DFT results

An ordered alloy with beryllium at a site fraction x = 1/16 on the tungsten sublattice of W (space group Im3̄m, no. 229) (W₁₅Be cell in Pm-3m, no net charge) was studied in PBEsol, where its mean lattice constant a (of the host's cell) equals 3.133 Å.

the reaction Co(EtCp)2(g) + 5 CH3CH2OH(g) → Co(s) + 5 CH3CHO(g) + 7 C2H4(g) was studied in rev-vdW-DF2 (remark: this method missed its lab check, putting depositions too far uphill), where its electronic reaction energy equals 6.35 eV, its reaction free energy with each gas at 1 bar (200 °C) equals 0.66 eV, its reaction free energy with each gas at 1 bar (300 °C) equals -0.36 eV and its reaction free energy with each gas at 1 bar (400 °C) equals -1.36 eV.